Simulation summary

formula  case  theory  remark  result
adsorbed Ir 4-mer on clean rutile-type TiO$_2$(110)  most stable structure that is 3D or stands on the surface  r2SCAN+rVV10  depends on the slab's thickness  shortest Ir-Ir distance within the cluster 2.38 Å; shortest distance to a surface O atom 2.04 Å; net Bader charge on the cluster 0.63 e; net Hirshfeld spin moment on the cluster 0.0 μB; adhesion energy against the free cluster frozen in this shape (positive if bound) 7.20 eV
3-atom Ir cluster on the Ru(0001) surface  most stable structure that is 3D or stands on the surface  r2SCAN+rVV10  -  shortest Ir-Ir distance within the cluster 2.36 Å; shortest distance to a surface Ru atom 2.41 Å; net Bader charge on the cluster -0.55 e; net Hirshfeld spin moment on the cluster 0.0 μB; adhesion energy against the free cluster frozen in this shape (positive if bound) 9.99 eV
2-atom iridium cluster supported on monolayer HfS$_2$ in the 1T phase  putative ground state, reactive adsorption included  r2SCAN+rVV10  it reacts with the surface, and a lower structure may well be missing  shortest Ir-Ir distance within the cluster 2.64 Å; shortest distance to a surface S atom 2.27 Å; net Bader charge on the cluster -0.45 e; net Hirshfeld spin moment on the cluster 0.0 μB; adhesion energy against the free cluster frozen in this shape (positive if bound) 8.98 eV
Ir_3 cluster adsorbed on the α-cristobalite SiO$_2$(101) surface at a coverage of 4.9 single silanols/nm²  most stable isomer lying flat on the surface  r2SCAN+rVV10  may include a change of the surface itself  shortest Ir-Ir distance within the cluster 2.34 Å; shortest distance to a surface O atom 2.18 Å; net Bader charge on the cluster 0.00 e; net Hirshfeld spin moment on the cluster 2.9 μB; adhesion energy against the free cluster frozen in this shape (positive if bound) 2.07 eV
Ir5 cluster adsorbed on clean TiC(100)  most stable structure that is 3D or stands on the surface  r2SCAN+rVV10  -  shortest Ir-Ir distance within the cluster 2.54 Å; shortest distance to a surface C atom 1.92 Å; net Bader charge on the cluster -1.03 e; net Hirshfeld spin moment on the cluster 2.6 μB; adhesion energy against the free cluster frozen in this shape (positive if bound) 13.38 eV
a 5-atom Ir cluster on Cu(100)  lowest flat-lying form  r2SCAN+rVV10  -  shortest Ir-Ir distance within the cluster 2.42 Å; shortest distance to a surface Cu atom 2.48 Å; net Bader charge on the cluster -1.30 e; net Hirshfeld spin moment on the cluster 2.9 μB; adhesion energy against the free cluster frozen in this shape (positive if bound) 14.09 eV
Ir3 cluster adsorbed on clean GaN(10$\bar{1}$0)  most stable isomer lying flat on the surface  r2SCAN+rVV10  -  shortest Ir-Ir distance within the cluster 2.40 Å; shortest distance to a surface N atom 2.01 Å; net Bader charge on the cluster -0.13 e; net Hirshfeld spin moment on the cluster 2.6 μB; adhesion energy against the free cluster frozen in this shape (positive if bound) 8.38 eV